DFT results

Within DFT (r2SCAN), MgHgSi2P4 (I-4) is found to have a vibrational free energy at 50 K of 51 meV atom⁻¹, a vibrational free energy at 100 K of 48 meV atom⁻¹, a vibrational free energy at 200 K of 35 meV atom⁻¹, a vibrational free energy at 298 K of 13 meV atom⁻¹, a vibrational free energy at 600 K of -94 meV atom⁻¹ and a vibrational free energy at 1000 K of -292 meV atom⁻¹. Within DFT (r2SCAN), ScNiAl2 (Cmcm) is found to have a vibrational free energy at 50 K of 44 meV atom⁻¹, a vibrational free energy at 100 K of 42 meV atom⁻¹, a vibrational free energy at 200 K of 31 meV atom⁻¹, a vibrational free energy at 298 K of 10 meV atom⁻¹, a vibrational free energy at 600 K of -95 meV atom⁻¹ and a vibrational free energy at 1000 K of -294 meV atom⁻¹. Within DFT (r2SCAN), BaLa2O4 (Fd-3m) is found to have a vibrational free energy at 50 K of 42 meV atom⁻¹, a vibrational free energy at 100 K of 39 meV atom⁻¹, a vibrational free energy at 200 K of 24 meV atom⁻¹, a vibrational free energy at 298 K of 0.0 meV atom⁻¹, a vibrational free energy at 600 K of -117 meV atom⁻¹ and a vibrational free energy at 1000 K of -329 meV atom⁻¹. CaInF3 (R3m) was studied in DFT (r2SCAN), where its vibrational free energy at 50 K equals 36 meV atom⁻¹, its vibrational free energy at 100 K equals 31 meV atom⁻¹, its vibrational free energy at 200 K equals 13 meV atom⁻¹, its vibrational free energy at 298 K equals -16 meV atom⁻¹, its vibrational free energy at 600 K equals -147 meV atom⁻¹ and its vibrational free energy at 1000 K equals -379 meV atom⁻¹.